Simulation summary

ScB7P8 [Pmm2, No. 25]
functional: PBE+D3(BJ)
ΔE_f: 0.13 eV per atom

Pb2Mo [P6_222, No. 180]
functional: PBEsol
ΔE_f: 0.67 eV per atom

ordered Hf0.5Ti0.5N [P-6m2, No. 187]
functional: rSCAN
remark: doubtful: it includes the strain energy of another functional's geometry
ΔE_f: -1.89 eV per atom

AuCsF2 [R-3m, No. 166]
functional: PET-MAD-S 1.6 (machine-learned potential)
ΔE_f: -1.52 eV per atom

GeSiN2O [Cc, No. 9]
functional: r2SCAN+D3(BJ)
remark: doubtful: it includes the strain energy of another functional's geometry
ΔE_f: -1.30 eV per atom

PtCoRuSi6 [P-3m1, No. 164], ordered, space group P-3m1, 33% unlike pairs
functional: PBE
remark: doubtful: it includes the strain energy of another functional's geometry
ΔE_f: -0.37 eV per atom

InKTe2 [I4/mcm, No. 140]
functional: PBE
ΔE_f: -0.80 eV per atom

ordered PbTe0.5S0.5 [P4/mmm, No. 123]
functional: PBEsol
ΔE_f: -0.37 eV per atom

RuNiGe2 [Pmn21]
functional: r2SCAN+rVV10
remark: doubtful: it includes the strain energy of another functional's geometry
ΔE_f: -0.30 eV per atom

Ga2PbH2 [P-3m1, No. 164]
functional: PET-OMat-S (machine-learned potential)
ΔE_f: 0.21 eV per atom

Sn2STe3 [P3m1]
functional: PBE
remark: doubtful: it includes the strain energy of another functional's geometry
ΔE_f: -0.05 eV per atom

HgZn2SeTe2 [P3m1, No. 156]
functional: PBE
remark: doubtful: it includes the strain energy of another functional's geometry
ΔE_f: -0.37 eV per atom

Sn4Ag3Pt [P2/m, No. 10]
functional: PBEsol
ΔE_f: -0.16 eV per atom

Nb3AsP2 [Cm, No. 8], ordered, space group Cm, 42% unlike pairs
functional: PET-OMAD-S (machine-learned potential)
ΔE_f: -0.98 eV per atom

Fe4P [Pm-3m, No. 221]
functional: PET-OMat-S (machine-learned potential)
ΔE_f: 0.40 eV per atom

BiNbSe4 [P-4m2]
functional: PBEsol
ΔE_f: -0.32 eV per atom

Cd2In2O5 [P63/mmc]
functional: MACE-MPA-0 (machine-learned potential)
ΔE_f: -1.43 eV per atom

WS3 [Imma, No. 74]
functional: PBE
remark: doubtful: it includes the strain energy of another functional's geometry
ΔE_f: -0.22 eV per atom

ordered Si0.5Sn0.5 [P6_3/mmc, No. 194]
functional: PBEsol
ΔE_f: 0.32 eV per atom

ordered Sn0.5Ge0.5O [I4mm, No. 107]
functional: vdW-DF-C09
ΔE_f: -1.33 eV per atom

ordered Hf0.5Zr0.5N [P-6m2, No. 187]
functional: r2SCAN
remark: doubtful: it includes the strain energy of another functional's geometry
ΔE_f: -1.95 eV per atom

ordered InP0.6As0.4 [R3m, No. 160]
functional: vdW-DF-C09
ΔE_f: -0.17 eV per atom

Ni8CoFe2Mn [P4/mmm, No. 123]
functional: MACE-MPA-0 (machine-learned potential)
ΔE_f: -0.08 eV per atom

AlAgAu2Li4 [R-3m, No. 166]
functional: r2SCAN
remark: doubtful: it includes the strain energy of another functional's geometry
ΔE_f: -0.37 eV per atom